DFT results

crystal & symmetry & theory & result \\
\hline
orthorhombic NiRuZnAl & Pmmm, orthorhombic & r2SCAN meta-GGA & hyperbolic spectral bandwidth Δ(ħω) 0.00 eV; average interband contribution to Im(ε) in the 800–2500 nm range 24 \\
Na3NbBr7 & Cm & r²SCAN+rVV10 & energy above the convex hull 93 meV/atom; atomization energy per atom 3.24 eV/atom; D_calc 3.28 g/cm³ \\